Computed values

| Compound | Space group | System | Functional | Remark | Result |
|---|---|---|---|---|---|
| Y₄PdZn₂Al (101̄0) surface | R3̄m, rhombohedral | 4.3 Å film | DFT-LDA | - | work function 2.63 eV |
| CoAl₆Si₂ | P31m, trigonal | In_Si defect, 1 in 12 | r2SCAN meta-GGA | - | unit-cell parameter a 6.590 Å; lattice parameter c 3.669 Å; average distance from the impurity site to the 9 nearest atoms 2.793 Å; change in average atomic volume 1.587 % |
| Cs₂GeI₄ | I4/mmm, tetragonal | neutral Ge_I defect (next to 2 Ge), 35-atom cell | DFT (PBEsol) | - | total magnetization of the cell 1 Bohr magnetons; max. atomic spin moment ms 0.343 Bohr magnetons |
| SnGeSeTe | R3m | - | SevenNet-l3i5 (machine-learned potential) | - | formation energy from the elements -0.27 eV atom⁻¹ |
| In3Au3PdSn2 | P3m1 | - | DFT (PBEsol) | - | mean density of states in a window of roughly ±0.4 eV centred on EF 0.348 states/eV per atom |
| CaRuZn | C2/m | Sr substituting for Ca, 1 in 12 | HSE06 hybrid DFT | doubtful: the cell isn't fully relaxed | ΔE_sub 0.60 eV |
| W6Ag | C2/m | (100) surface, 9.4 Å film | PET-OMat-S (machine-learned potential) | - | surface energy per unit area 3.08 J m-2 |
| SrCa2MgAu4 | R-3m | (10-10) surface, 4.3 Å film | DFT (PBEsol) | - | work function 2.62 eV |